DFT results

When Ag on Zn's site next to interstitial H in wurtzite ZnO [P63mc] (charge +1, spin 1/2, about Cs symmetry, nucleus: Zn with 4 O at 1.94 to 2.01 Å, 3.03 Å from the atom with the most spin, mean of 2 alike) is calculated with DD-PBE0 on HSE06 geometries (remark: sensitive to the k-mesh; the sign means little, as η is near 1), the quadrupole coupling eQVzz/h of ⁶⁷Zn is 9.74 MHz.
When Zn on Al's site next to interstitial H in α-Al2O3 [R-3c] (charge -1, spin 1/2, about C3 symmetry, nucleus: Zn with 1 H at 1.77 Å and 6 O at 1.99 to 2.15 Å, part of the defect, 1.77 Å from the atom with the most spin) is calculated with HSE06 hybrid DFT (remark: this charge is never the stable one), the quadrupole coupling eQVzz/h of ⁶⁷Zn is 3.07 MHz, the field-gradient asymmetry η is 0.00, the net spin on the atom (in its Voronoi cell) is 0.027 electrons, the net s spin on the atom (in its PAW sphere) is -0.002 electrons, the net p spin on the atom (in its PAW sphere) is 0.011 electrons and the net d spin on the atom (in its PAW sphere) is 0.029 electrons.